Computed values

Calculations on the etch step (*Ge)2(*GeH)Ge• + COF2(g) → (*Ge)2(*GeH)GeF + COF(g) (the dangling bond taking F from COF2) on H-Ge(100) surface (2×1, 1 H on each dimer atom) (supercell cross-section 1.28 nm²) with r2SCAN+rVV10 yield an equilibrium length of the product's new Ge-F bond of 1.77 Å.

Calculations on a Ga atom (with a share of the trapped electrons; neighbours O at 1.86, 1.90 and 1.98 Å; nearest metal Zn at 2.44 Å; 3.14 Å from the defect) at an O vacancy holding one H (charge -1; as H on metal; the missing O was bonded to 2 Ga and 1 Zn; nearest metals Zn at 1.7 Å, Ga at 1.9 Å, Zn at 2.5 Å, Zn at 3.0 Å and Ga at 3.1 Å) in a-GaZnO (Ga:Zn = 1:1) with r²SCAN (remark: such values missed their lab check; a learned potential made the glass; metals trap two of the electrons; includes a lasting rearrangement of the glass) yield a C_Q(⁷¹Ga) of -27.0 MHz and an EFG asymmetry parameter η of 0.66.

With rev-vdW-DF2//r2SCAN+rVV10, we obtain for the reaction Zr(CH3CN)* + 4 F* → ZrF4(CH3CN)(g) at the added Zr atom (originally bonded to 6 F) on β-ZrF$_4$(100) plus one ZrF$_4$ formula unit (1.54 nm^2 surface supercell) (remark: not checked against measurements) a desorption energy of the etching product of 2.04 eV.

Calculations on technetium on the silicon site in alpha-quartz silica (charge 0, spin 1/2, about C2 symmetry, nucleus: Tc with 4 O at 1.85 to 1.86 Å, part of the defect and with the most spin) with DD-PBE0 on HSE06 geometries (remark: the ground state is unsure) yield a spin density integrated over the atom's Voronoi cell of 0.779 electrons.

Calculations on ring cleavage of surface-bound cyclo[C(O)CCHCH$_2$CHCCH$_2$CH$_2$] to give the open-chain species CCHCH$_2$CHCCH$_2$CH$_2$CO* on Pt(111) with rev-vdW-DF2 yield a r‡(C–C), breaking bond of 1.95 Å, a magnitude of the imaginary vibrational wavenumber at the saddle point, slab kept rigid of 499 cm^-1, a q$_{Bader}$(ads) at the TS of -0.29 e and a ZPE correction to E$_a$,fwd of -0.06 eV.

Calculations on Sc on Hf's site next to a vacancy of O in monoclinic HfO2 in P21/c (on the O site with 4 Hf neighbours at a mean 2.20 Å, net spin 0 μB at charge -1 and 1 μB at charge -2) with r²SCAN (remark: the pair isn't bound at some charges; one charge would lose its carrier to a band; the host also self-traps holes; such values missed their lab check) yield a free-to-bound emission linewidth at 0 K (hole capture in charge state -2) of 0.45 eV.

Calculations on the reaction La-O + HCl → La-Cl + H-O of one molecule with one La-O bond in La$_2$Si$_2$O$_7$ in the amorphous state (for one 2.46 Å La–O linkage taken as typical, its attacked La having 6 bonds to O and its outgoing O having 1 to Si and 2 to La, at 120° and 132° to the linkage) with r2SCAN+rVV10 (remark: a learned potential made the glass; other bonds change too; the molecule falls apart with no barrier) yield a ZPE-corrected minus uncorrected reaction energy (both measured from the free gas and the empty glass) of 0.17 eV.

Calculations on a single F adatom on bare CoSi2(111), ending in a Si-Co-Si trilayer with transition-state theory on rev-vdW-DF2 with r2SCAN+rVV10's prefactor (remark: the same calculation in r2SCAN+rVV10 missed its lab check on barriers) yield a site-to-site jump frequency per path along the easiest direction at 25 °C of 1.4e-06 s⁻¹, a site-to-site jump frequency per path along the easiest direction at 100 °C of 0.0074 s⁻¹, a site-to-site jump frequency per path along the easiest direction at 250 °C of 130 s⁻¹ and a site-to-site jump frequency per path along the easiest direction at 400 °C of 30000 s⁻¹.

With r2SCAN on r2SCAN+rVV10 geometries, we obtain for an N atom (in Cl4H3N2Si2; bonded to 2 H and N; donating an H bond to N) of the adsorbed product of the step N-Si(SiCl3)Cl2* + N2H4 → N-Si(SiCl3)Cl(NHNH2)* + HCl (earlier: Si2Cl6 binds at N-H and loses Cl as HCl; SiCl3 = trichlorosilyl) on β-Si3N4(0001) with 6.0 NH2 and 6.0 NH per nm² (coverage 0.67 per nm²) (remark: the product may have lower forms) a net Bader charge of the nitrogen atom in the ground state of -0.81 e, a net Bader charge of the core-ionized nitrogen atom, core-hole charge included of -0.92 e and a number of electrons gained by the adsorbate on core-hole formation from Bader analysis, which overestimates the charge transfer of 0.13.

With r2SCAN with semicore states, we obtain for an O atom (bonded to 1 Ga and 3 Zn at 1.87 to 2.18 Å) (the higher in coupling of 2 such) in a-GaZnO (Ga:Zn = 1:2) (pristine, quenched model 4) (remark: such values missed their lab check; a learned potential made the glass) a ¹⁷O quadrupole coupling C_Q (eQV_zz/h) of 2.26 MHz.

Calculations on the reaction Si-O + H2S → Si-SH + H-O of one molecule with one Si-O bond in phosphosilicate glass with one P to eight Si (modelled as Si32P4O74) (at one 1.61 Å bond picked as typical, with the attacked Si bonded to 4 O, and the leaving O to 2 Si at an angle of 158° to the bond) with rev-vdW-DF2 on r2SCAN+rVV10 geometries (remark: barely checked against measurements; the glass is a bond-switching model; probably about 0.2 eV too low, to judge by coupled cluster on molecules) yield an energy of the transition state with respect to the separated reactants (free molecule and glass) of 2.22 eV and a transition-state energy above the molecule's lowest state beside the bond of 2.36 eV.

Calculations on dissociation of cyclic CH(SiCl$_3$)CHCHCHCH* into (Cp)* + SiCl$_3$* on Si/Ti-terminated Ti$_5$Si$_3$(0001) with harmonic transition-state theory on r2SCAN+rVV10//rev-vdW-DF2 (remark: the same calculation in rev-vdW-DF2 missed its lab check on barriers; run without spin, with rev-vdW-DF2's change with spin added; the program warned about an electronic state; only an estimate, as no saddle converged; further bonds break past the saddle) yield a log10(k$_f$/s⁻¹) at 200 °C of 7.1, a log10(k$_f$/s⁻¹) at 300 °C of 8.2, a log10(k$_f$/s⁻¹) at 400 °C of 9.1, a log10 of the reverse rate constant in s⁻¹ at 300 °C, per site at unit coverages of -14.0 and a log10 of the reactive sticking coefficient at 300 °C of 0.0.